{"compound": "Mg3FeAl9Si5", "space_group": "P31m", "system": "substitutional As on the Si site (site 2 of 2), 1 in 15", "method": "DFT (r2SCAN)", "unit-cell parameter a [Å]": 6.590, "unit-cell edge length c [Å]": 7.857, "average distance from the dopant site to its 9 nearest neighbors [Å]": 2.801, "change in cell volume per atom [%]": 0.305}
{"compound": "NaAcPb2S4", "space_group": "I4/mmm", "system": "substitutional Ca on the Na site, 1 in 4", "method": "DFT (r2SCAN)", "unit-cell parameter a [Å]": 6.000, "unit-cell edge length c [Å]": 11.98, "average distance from the dopant site to its 6 nearest neighbors [Å]": 2.913, "change in cell volume per atom [%]": 0.462}
{"compound": "CaPb2Br6", "system": "atomically thin sheet", "method": "hybrid DFT (HSE06)", "unit-cell parameter a [Å]": 4.403, "lattice parameter b [Å]": 23.05, "out-of-plane distance between the outermost atoms [Å]": 3.290}
{"compound": "RuCuO4", "space_group": "Pnc2", "system": "substitutional Fe on the Ru site, 1 in 4", "method": "DFT (r2SCAN)", "unit-cell parameter a [Å]": 4.878, "lattice parameter b [Å]": 4.356, "unit-cell edge length c [Å]": 5.513, "average distance from the dopant site to its 6 nearest neighbors [Å]": 1.872, "change in cell volume per atom [%]": -2.957}
{"compound": "Pd3AuSb8", "space_group": "R-3", "method": "DFT (r2SCAN)", "unit-cell parameter a [Å]": 9.287, "unit-cell edge length c [Å]": 11.39}
{"compound": "Heusler NbNi2Ga", "system": "substitutional Hf on the Nb site, 1 in 8", "method": "DFT (r2SCAN)", "unit-cell parameter a [Å]": 5.942, "average distance from the dopant site to its 8 nearest neighbors [Å]": 2.621, "change in cell volume per atom [%]": 0.549}
{"compound": "TaNi2Te3", "system": "substitutional Mn on the Ni site (9-fold site) in a sheet, 1 in 12", "method": "DFT (r2SCAN)", "unit-cell parameter a [Å]": 3.723, "lattice parameter b [Å]": 10.78, "out-of-plane distance between the outermost atoms [Å]": 3.914, "average distance from the dopant site to its 9 nearest neighbors [Å]": 2.691, "relative variation of the area per atom [%]": 1.159}
{"compound": "La4SbAs2Te", "space_group": "P2/m", "system": "substitutional Se on the Te site, 1 in 4", "method": "DFT (r2SCAN)", "unit-cell parameter a [Å]": 7.734, "lattice parameter b [Å]": 4.465, "unit-cell edge length c [Å]": 7.808, "average distance from the dopant site to its 6 nearest neighbors [Å]": 3.194, "change in cell volume per atom [%]": -1.002}
{"compound": "ordered MoSe0.75Te1.25", "space_group": "Pm", "system": "substitutional S on the Se site (site 1 of 3), 1 in 6", "method": "r²SCAN+rVV10", "unit-cell parameter a [Å]": 5.964, "lattice parameter b [Å]": 3.444, "unit-cell edge length c [Å]": 13.79, "average distance from the dopant site to its 3 nearest neighbors [Å]": 2.437, "change in cell volume per atom [%]": -0.815}
{"compound": "YCo2P2", "space_group": "P4/nmm", "method": "DFT (r2SCAN)", "unit-cell parameter a [Å]": 3.914, "unit-cell edge length c [Å]": 8.976, "calculated density [g/cc]": 6.491, "mean distance to the closest neighbouring atom [Å]": 2.385, "smallest interatomic separation [Å]": 2.204}
{"compound": "IrCoNi2Al4", "space_group": "R-3m", "system": "substitutional Pd on the Ir site, 1 in 4", "method": "DFT (r2SCAN)", "unit-cell parameter a [Å]": 4.113, "unit-cell edge length c [Å]": 20.16, "average distance from the dopant site to its 14 nearest neighbors [Å]": 2.713, "change in cell volume per atom [%]": 0.130}
{"compound": "Ir3Zn", "space_group": "I4/mmm", "method": "DFT (r2SCAN)", "unit-cell parameter a [Å]": 3.840, "unit-cell edge length c [Å]": 7.581}
{"compound": "SrH2S2", "space_group": "P-3m1", "method": "HSE06+D3", "unit-cell parameter a [Å]": 4.641, "unit-cell edge length c [Å]": 5.955, "calculated density [g/cc]": 2.298, "mean distance to the closest neighbouring atom [Å]": 1.671, "mean spacing of neighbouring layers [Å]": 5.955}
{"compound": "RbICl", "space_group": "P-1", "system": "substitutional Cs on the Rb site, 1 in 10", "method": "hybrid DFT (HSE06)", "unit-cell parameter a [Å]": 4.723, "lattice parameter b [Å]": 4.725, "unit-cell edge length c [Å]": 11.94, "average distance from the dopant site to its 5 nearest neighbors [Å]": 3.481, "change in cell volume per atom [%]": 1.171}
{"compound": "Cd2ZnS2Se", "space_group": "P1", "method": "DFT (r2SCAN)", "unit-cell parameter a [Å]": 4.076, "lattice parameter b [Å]": 7.124, "unit-cell edge length c [Å]": 10.88}
{"compound": "ordered In0.375Ga0.625P", "space_group": "Amm2", "system": "substitutional Sn on the P site (site 1 of 5), 1 in 16", "method": "DFT (r2SCAN)", "unit-cell parameter a [Å]": 3.950, "lattice parameter b [Å]": 16.03, "unit-cell edge length c [Å]": 11.46, "average distance from the dopant site to its 4 nearest neighbors [Å]": 2.650, "change in cell volume per atom [%]": 2.071}
{"compound": "CuInGeO4", "space_group": "Cc", "system": "substitutional Ga on the Ge site, 1 in 4", "method": "DFT (r2SCAN)", "unit-cell parameter a [Å]": 6.620, "lattice parameter b [Å]": 10.08, "unit-cell edge length c [Å]": 6.235, "average distance from the dopant site to its 4 nearest neighbors [Å]": 1.855, "change in cell volume per atom [%]": -1.731}
{"compound": "Ag3TaSSe3", "space_group": "R3m", "method": "DFT (r2SCAN)", "unit-cell parameter a [Å]": 8.633, "unit-cell edge length c [Å]": 10.99, "calculated density [g/cc]": 5.432, "mean distance to the closest neighbouring atom [Å]": 2.455, "mean interatomic distance between silver and its 4 nearest neighbouring atoms [Å]": 2.609}
{"compound": "Sr2SnO4 (strontium orthostannate)", "space_group": "P42/ncm", "system": "substitutional Na on the Sr site, 1 in 8", "method": "DFT (r2SCAN)", "unit-cell parameter a [Å]": 5.766, "unit-cell edge length c [Å]": 12.48, "average distance from the dopant site to its 7 nearest neighbors [Å]": 2.687, "change in cell volume per atom [%]": -0.403}
{"compound": "HfTe5 (hafnium pentatelluride)", "space_group": "Cmcm", "system": "substitutional Sn on the Hf site, 1 in 6", "method": "r²SCAN+rVV10", "unit-cell parameter a [Å]": 4.022, "lattice parameter b [Å]": 14.95, "unit-cell edge length c [Å]": 13.73, "average distance from the dopant site to its 8 nearest neighbors [Å]": 3.204, "change in cell volume per atom [%]": 2.568}
{"compound": "RhPdBi4", "space_group": "P4/mmm", "method": "DFT (r2SCAN)", "unit-cell parameter a [Å]": 4.758, "unit-cell edge length c [Å]": 6.780}
{"compound": "ordered Mg0.75Zn0.25Se0.25S0.5Te0.25", "space_group": "Pmm2", "method": "hybrid DFT (HSE06)", "unit-cell parameter a [Å]": 4.127, "lattice parameter b [Å]": 4.175, "unit-cell edge length c [Å]": 11.67, "calculated density [g/cc]": 3.378, "mean distance to the closest neighbouring atom [Å]": 2.490, "mean interatomic distance between selenium and its 4 nearest neighbouring atoms [Å]": 2.560}
{"compound": "YRuSi", "space_group": "Pnma", "method": "DFT (r2SCAN)", "unit-cell parameter a [Å]": 6.999, "lattice parameter b [Å]": 4.323, "unit-cell edge length c [Å]": 7.083, "calculated density [g/cc]": 6.758, "mean distance to the closest neighbouring atom [Å]": 2.606, "smallest interatomic separation [Å]": 2.442}
{"compound": "WAlO4", "space_group": "C2/m", "system": "Re substituting for Al, 1 in 8", "method": "DFT (r2SCAN)", "unit-cell parameter a [Å]": 9.205, "lattice parameter b [Å]": 5.713, "unit-cell edge length c [Å]": 4.602, "average distance from the dopant site to its 6 nearest neighbors [Å]": 1.999, "change in cell volume per atom [%]": 1.797}